Calculations on Ge2Si (P3m1) (uniaxial strain ∥ [11-20]: -1.5%) with GFN1-xTB (tight binding) yield an atomic volume of 23.3 Å3/atom.